K substituting for Ba (KBa) in tetragonal Ba$_3$Y$_2$O$_6$ (barium yttrium oxide) [I4/mmm, no. 139] (Wyck. 4e, frac. coords [0, 0, 0.18]) was studied in r2SCAN with HSE06 band edges, where its number of unpaired spins in charge state +1 equals 0.00, its number of unpaired spins in charge state 0 equals 1 and its number of unpaired spins in charge state -1 equals 0.00.

An O vacancy (VO) in monoclinic N$_2$O$_3$Ti$_3$ [Cm, no. 8] (2a (0.91, 0, 0.56)) was studied in r2SCAN with HSE06 band edges (remark: further charges may be stable), where its number of unpaired spins in charge state +2 equals 0.00 and its number of unpaired spins in charge state +1 equals 1.

Within r2SCAN with HSE06 band edges, the Lu self-interstitial ($\mathrm{Lu_{i}}$) in M-type lutetium tantalate [C2/c, no. 15] is found to have a number of unpaired spins in charge state +3 of 0.00, a number of unpaired spins in charge state +2 of 1, a number of unpaired spins in charge state +1 of 0.00, a number of unpaired spins in charge state 0 of 1, a number of unpaired spins in charge state -1 of 0.00 and a number of unpaired spins in charge state -2 of 1.

Within r2SCAN with HSE06 band edges, a Cu antisite on the Ga site (CuGa) in orthorhombic CuGaSSe [I2$_1$2$_1$2$_1$, no. 24] (remark: further charges may be stable) is found to have a number of unpaired spins in charge state 0 of 2 and a number of unpaired spins in charge state -2 of 0.00.

P on B's site in Sr3(BO3)P [P63/mmc] was studied in r2SCAN with HSE06 band edges (remark: further charges may be stable), where its number of unpaired spins in charge state +1 equals 1 and its number of unpaired spins in charge state 0 equals 0.00.

Ni substituting for Ge (NiGe) in tetragonal GeO$_5$Sr$_3$ [P4/ncc, no. 130] was studied in r2SCAN with HSE06 band edges (remark: further charges may be stable), where its number of unpaired spins in charge state -1 equals 3, its number of unpaired spins in charge state -2 equals 2 and its number of unpaired spins in charge state -3 equals 1.

Within r2SCAN with HSE06 band edges, an Y antisite on the Sn site (YSn) in monoclinic YSnF$_7$ (yttrium tin fluoride) [P2$_1$/c, no. 14] (remark: further charges may be stable) is found to have a number of unpaired spins in charge state 0 of 1 and a number of unpaired spins in charge state -1 of 0.00.

Within r2SCAN with HSE06 band edges, O on F's site in LiAsF6 [R-3] is found to have a number of unpaired spins in charge state +1 of 2, a number of unpaired spins in charge state 0 of 1 and a number of unpaired spins in charge state -1 of 0.00.